DFT results

transition-state theory on optB88-vdW//r2SCAN+rVV10 run on methylated a-SiO2 slab modeling SiOCH, bearing 2.8 Si-CH3 groups and 1.4 OH groups per nm², reaction O-H* + Mo(NtBu)2(NMe2)2 → O-Mo(NtBu)2(NMe2)* + HNMe2 (Mo(NtBu)2(NMe2)2 = bis(tert-butylimido)bis(dimethylamido)molybdenum), 1.45 nm² slab cell, gas phase at 10 Pa (remark: r2SCAN+rVV10 missed its lab check on sticking probabilities; one patch of a glass that a learned potential made; the slab may have a lower form) finished: Arrhenius activation energy of the reaction from the adsorbed state (250 °C) = 0.16 eV, log10 of the rate constant of the reaction from the adsorbed state in s⁻¹ (250 °C) = 10.9, log10 of the reverse rate constant in s⁻¹ (250 °C) = 6.1, log10 of the reaction probability per collision (250 °C) = 0.0